r2SCAN meta-GGA predicts that Mg2SnO4 (Pbam) (temp. 600 K) has a lattice heat conductivity of 5.0 W/(m·K), an isotopically pure lattice thermal conductivity of 5.0 W/(m·K), a lattice thermal conductivity of a polycrystal with 100 nm grains of 4.1 W/(m·K), a lattice contribution to the thermal diffusivity of 1.4 mm²/s, a volumetric specific heat at constant volume of 3.45 MJ/(m³ K) and a heat-capacity-weighted mean anharmonic linewidth relative to frequency (%) of 4.6.